Calculated properties

formula & symmetry & method & calculated band gap [eV] & experiment \\
\hline
Ca3Bi4Cr2O19 & R-3 & HSE06 hybrid DFT & 2.81 & - \\
tetragonal AgCu2NbTe4 & No. 111 & HSE06 with spin-orbit coupling & 1.38 & - \\
tetragonal GeNa2S4Sr & No. 121 & G0W0 with spin-orbit coupling & 4.60 & GeNa2S4Sr (trigonal): band gap = 3.8 eV \\
tetragonal Ba3O5Si & No. 140 & r2SCAN meta-GGA & 4.01 & - \\
Gd2S3-type O3Sc2 & - & HSE06 hybrid DFT & 3.97 & O3Sc2 (Ia-3): band gap = 6.0 eV (approximate) \\
rhombohedral GdO2Rb & No. 166 & HSE06 hybrid DFT & 4.95 & - \\
tetragonal Ba2N2Zn & No. 139 & HSE06 hybrid DFT & 1.28 & - \\
orthorhombic AlSbSe2Zn2 & No. 44 & DD-RSH-CAM with spin-orbit coupling & 2.02 & - \\
rhombohedral F2LaO2Y & No. 160 & HSE06 hybrid DFT & 6.15 & - \\
tetragonal BBa3CsHfO12Ta2 & No. 100 & HSE06 hybrid DFT & 3.05 & - \\
Zn2NF & I-42d & HSE06 hybrid DFT & 2.35 & Zn2NF (phase not stated): band gap = 2.8 eV \\
trigonal Co8O9 & No. 156 & r2SCAN+U & 0.34 & - \\